Compound; Symmetry; Case; Functional; Remark; Result
Zn4CoHf5; No. 123; -; HSE06 hybrid DFT; doubtful: it includes the strain energy of another functional's geometry; formation energy per atom -0.14 eV per atom
NiGeP3; No. 9; -; DFT (PBEsol); without LO-TO splitting; highest Γ-point phonon frequency 497 cm⁻¹
MoTaN2; No. 3; -; r2SCAN+SOC; -; atomic volume 10.4 A^3/atom
MoHfN2; No. 62; (010) surface plane, 4.5 Å film; r2SCAN meta-GGA; -; surface formation energy 2.46 J m-2
ZnCoY2; No. 225; -; DFT (PBEsol); -; "electronic density of states near the Fermi level (within about 0.2 eV) 0.707 states/eV per atom; average electron speed at the Fermi level 4.303 10⁵ m/s; VRH shear modulus G 34.74 GPa; polycrystalline Young's modulus (Hill) 91.59 GPa; C11 131.1 GPa; C12 60.41 GPa"
MoZnInF6; P312; -; DFT-LDA; -; "harmonic average of the effective mass of holes over crystal directions 4.037 m_e; max. atomic spin moment m_s 2.518 μB"
hexagonal NdH3O3; -; -; OFR2; -; "electronic density of states near the Fermi level (within about 0.4 eV) 0.424 states/eV per atom; spin polarization around the Fermi energy 100 %; max. atomic spin moment m_s 2.298 μB"
MgSnSi2O6; -; neutral Mg-on-Si antisite in a sheet, 30-atom cell; DFT-LDA; doubtful; ionization energy 4.60 eV
TiW2SiC4; No. 156; substitutional nitrogen impurity at the carbon site (N(C)) (next to 4 W), 1 in 16; DFT (PBEsol); -; energy of substitution -1.37 eV
K2Rb2OBr2; No. 139; -; DFT-LDA; -; atomic volume 30.1 A^3/atom
Pt2BiSbAs2; P21; -; HSE06 hybrid DFT; doubtful: it includes the strain energy of another functional's geometry; alloy formation enthalpy from the P213 parent compounds PtSbAs and PtBiAs 7.900 meV atom⁻¹
K2CsOCl; No. 127; -; HSE06 hybrid DFT; -; computed E_g 1.85 eV